{"compound": "Ag4ZnCuAl2", "space_group": "#65", "system": "cell parameters taken from Pd4ZnCuAl2", "method": "N12", "density of states within about 0.2 eV of the Fermi energy [states/eV per atom]": 0.218}
{"compound": "ZrW2Si2", "space_group": "P4/mbm", "method": "HSE06", "density of states within about 0.2 eV of the Fermi energy [states/eV per atom]": 0.487}
{"compound": "In2AlBAs4", "space_group": "#38", "system": "+0.75% (001) biaxial strain", "method": "r²SCAN", "lowest zone-centre optic mode frequency (negative when imaginary) [cm⁻¹]": 48.78}
{"compound": "AgCuHgGeS4", "space_group": "#82", "method": "B3PW91", "calculated minimum direct band gap [eV]": 1.384}
{"compound": "InAl4PAs4", "space_group": "Imm2", "method": "MS-B86bl", "calculated minimum direct band gap [eV]": 1.563}
{"compound": "Na2PbCdCl6", "space_group": "#146", "method": "r²SCAN", "low-frequency dielectric constant": 10}
{"compound": "YSbO2S", "space_group": "#156", "method": "PBEsol", "elastic constant C13 [GPa]": 79.77, "elastic constant C33 [GPa]": 195.6, "elastic constant C44 [GPa]": 68.01, "Poisson's ratio (Voigt–Reuss–Hill average)": 0.295, "isotropic aggregate V_P [km/s]": 5.761, "polycrystalline transverse sound velocity [km/s]": 3.106}
{"compound": "CuNbAl2", "space_group": "#123", "method": "PBEsol", "density of states within about 0.2 eV of the Fermi energy [states/eV per atom]": 0.279, "mean magnitude of the group velocity on the Fermi surface [10⁵ m/s]": 5.745, "G_H [GPa]": 91.89, "polycrystalline Young's modulus (Hill) [GPa]": 228.2, "elastic constant C11 [GPa]": 248.5, "elastic constant C12 [GPa]": 97.89}
{"compound": "BaBi2S4", "space_group": "#63", "method": "HSE06", "E_f [eV/atom]": -0.9}
{"compound": "PtAu", "space_group": "#166", "method": "HSE06", "density of states within about 0.2 eV of the Fermi energy [states/eV per atom]": 0.334, "mean magnitude of the group velocity on the Fermi surface [10⁵ m/s]": 10.77}
{"compound": "Pt2S3Te", "space_group": "#156", "system": "(0001) in-plane biaxial strain of +3%, no out-of-plane cell relaxation", "method": "r²SCAN+D3(BJ)", "remark": "without LO-TO splitting", "top zone-centre optical mode [cm⁻¹]": 316}
{"compound": "Ca2LaFeO6", "space_group": "#225", "method": "PBEsol", "remark": "not the ground state", "total magnetic moment per atom [μ_B/atom]": 0.3}
{"compound": "Ta2NbCo6Ga3", "space_group": "Immm", "method": "MACE-MPA-0 (machine-learned potential)", "incompressibility [GPa]": 225}
{"compound": "Zr3Ti3Ge2As", "space_group": "P-62m", "method": "r²SCAN-L", "density of states within about 0.2 eV of the Fermi energy [states/eV per atom]": 0.381}
{"compound": "YScIn", "space_group": "#129", "method": "PET-OMAD-S (machine-learned potential)", "incompressibility [GPa]": 57}
{"compound": "Hf5BN4", "space_group": "#87", "method": "HSE06", "E_f [eV/atom]": -1.6}
{"compound": "AsPO4", "space_group": "#63", "method": "r²SCAN+rVV10", "electron effective mass m* [m_e]": 1.25}
{"compound": "orthorhombic SrCuO2", "system": "-2% (010) biaxial strain", "method": "HSE06", "V/N [Å^3/atom]": 14}
{"compound": "WRu2Ga", "space_group": "#123", "method": "HSE06", "E_f [eV/atom]": -0.3}
{"compound": "InRhPdZn", "space_group": "#216", "method": "HSE06", "lowest zone-centre optic mode frequency (negative when imaginary) [cm⁻¹]": 136.7}
{"compound": "MnFe2Pt3", "space_group": "#123", "method": "LDA", "remark": "not the ground state; doubtful: it includes the strain energy of another functional's geometry", "E_f [eV/atom]": 0.0}
{"compound": "Ta3W", "space_group": "#63", "method": "r²SCAN", "intrinsic resistivity at 300 K [μΩ·cm]": 13}
{"compound": "B2 CoAl", "space_group": "Pm-3m", "system": "+2% biaxial strain in the (111) plane", "method": "AM05", "calculated E_gap [eV]": 0.0, "measured": "unstrained CoAl (Pm-3m): band gap 0 eV (metallic, no gap)"}
{"compound": "CsCuCdTe2", "space_group": "#67", "method": "LDA", "orientationally averaged effective hole mass (harmonic average) [m_e]": 0.738}